Simulation summary

| Formula | Symmetry | System | Functional | Remark | Result |
|---|---|---|---|---|---|
| short-circuited VN(111)/ZrO2(001)/VN(111) capacitor with a polar Pca2_1 film and N-terminated electrodes | - | NaCl-type VN strained onto a film of 8 cation planes, sharp-interface monodomain model, polarization relative to the cubic CaF₂-type structure | LDA on r2SCAN+rVV10 geometries | the same calculation in r2SCAN+rVV10 missed its lab check; the electrode is strained by up to 5.0%; an electrode reconstructed; includes any change in the interface's bonding | electron barrier change ΔΦ_n upon polarization switching (away from the electrode minus toward it) -0.82 eV |
| hydroxylated anatase TiO2 (001) facet with 4.7 singly coordinated OH groups per nm² | - | C atom (in C6H6N; bonded to H and 2 C; one of 5 alike) of the adsorbed product of the step OH* + aniline → NHPh* + H2O, θ = 0.78 nm⁻² | PBEsol ΔSCF on r2SCAN+rVV10 geometries | not checked against measurements; the real surface's full reconstruction is left out; the product may have lower forms | core-level C 1s binding-energy shift (relative to C bonded to H and 2 C in gaseous aniline, C-C 1.39 to 1.40 Å) -0.64 eV |
| near-interfacial V_O defect with one N atom added, a-HfO2 on a-In3GaZn2O8 | - | within non-crystalline In3GaZn2O8, 0.5 Å from interface no. 1 | TASK | one site in one model; a metastable level in HSE06; the glass itself may hold the carrier; the passivant doesn't stay bonded at the defect; the defect moves or rebonds away from this site; includes a wider rearrangement of the stack; its depth differs with its charge; the same calculation in HSE06 missed its lab check | thermodynamic transition level ε(+4/+3) relative to the valence band maximum of amorphous In3GaZn2O8 0.14 eV |
| Si2N2O | Cmc21 | F on O's site next to F on O's site, charge -1, spin 1/2, about Cs symmetry, nucleus: N with 3 Si at 1.72 to 1.77 Å, 1.77 Å from the atom with the most spin, mean of 2 alike | DFT-HSE06 | this charge is never the stable one | isotropic hyperfine parameter A_iso of ¹⁴N 17.8 MHz; ¹⁴N dipolar HFCC A_dip (A∥ = A_iso + 2A_dip) 1.68 MHz; e²Qq/h (¹⁴N) -2.49 MHz; EFG asymmetry (V_xx − V_yy)/V_zz 0.23; Voronoi atomic spin population ρ 0.041 electrons; atomic s spin population ρ_s (PAW sphere) 0.006 electrons |